Computed values

According to HSE, the La_Zr–H_i center in monoclinic zirconia (charge -1, spin 1/2, about C1 symmetry) (remark: this charge is never the stable one) has a total spin population on the H atoms of 0.02 electrons, a total spin population on the La atoms of 0.01 electrons, a total spin population on the O atoms of 0.32 electrons and a total spin population on the Zr atoms of 0.66 electrons.
At the PBEsol on HSE06 geometries level, a vacancy of In next to interstitial H in zinc-blende InP [F-43m] (charge -1, spin 1/2, about Cs symmetry) shows a total spin population on the H atoms of 0.01 electrons, a total spin population on the In atoms of 0.06 electrons and a total spin population on the P atoms of 0.93 electrons.
According to HSE, the Li_Mg–H_i center in B1 magnesium oxide (charge -1, spin 1/2, about C3v symmetry) (remark: this charge is never the stable one) has a total spin population on the H atoms of 0.53 electrons, a total spin population on the Li atoms of 0.01 electrons, a total spin population on the Mg atoms of 0.02 electrons and a total spin population on the O atoms of 0.43 electrons.
At the HSE level, the Ta_Hf–H_i center in ordered Hf0.5Zr0.5O2 [Pc] (polar orthorhombic phase, Hf and Zr in alternate (001) planes, charge +1, spin 1/2, about C1 symmetry) (remark: this charge is never the stable one) shows a total spin population on the H atoms of 0.02 electrons, a total spin population on the Hf atoms of 0.02 electrons, a total spin population on the O atoms of 0.22 electrons, a total spin population on the Ta atoms of 0.68 electrons and a total spin population on the Zr atoms of 0.07 electrons.
At the r2SCAN on HSE06 geometries level, the Ta_Hf–H_i center in monoclinic hafnium oxide [P21/c] (charge -1, spin 1/2, about C1 symmetry) shows a total spin population on the H atoms of 0.00 electrons, a total spin population on the Hf atoms of 0.09 electrons, a total spin population on the O atoms of 0.23 electrons and a total spin population on the Ta atoms of 0.67 electrons.